| formula | space group | theory | rigidity modulus [GPa] | tensile modulus [GPa] |
|---|---|---|---|---|
| BiTeO4 | Cc | DFT-PBEsol | 43 | 112 |
| VY3O6 | Cmc2_1 | r2SCAN+U | 64 | 167 |
| gugiaite (BeCa2Si2O7) | - | DFT-r2SCAN | 67 | 168 |
| GaSc3C | Pm-3m | r2SCAN+rVV10 | 95 | 222 |
| MnTi3 | Fm-3m | DFT-r2SCAN | 52 | 130 |
| NiY4S3 | P2/c | DFT-r2SCAN | 47 | 118 |
| CdCu2SiSe4 | I-42m | DFT-r2SCAN | 26 | 69 |
| CuFe2V3O12 | P-1 | r2SCAN+U | 40 | 106 |
| MgZr4O9 | C2/m | DFT-r2SCAN | 75 | 197 |
| BiP5 | P2_1/m | DFT-r2SCAN | 31 | 77 |
| Tl4As2O7 | P-3m1 | r2SCAN+rVV10 | 18 | 47 |
| Zn5Ca | P6/mmm | DFT-r2SCAN | 48 | 118 |
| Mg2P2Se6 | R-3 | r2SCAN+rVV10 | 18 | 45 |
| Ba2NaO | Cmme | DFT-PBEsol | 6 | 14 |
| pyrite-type PtSb2 | Pa-3 | DFT-r2SCAN | 69 | 174 |
| MoVAs2 | Pmc2_1 | DFT-r2SCAN | 93 | 225 |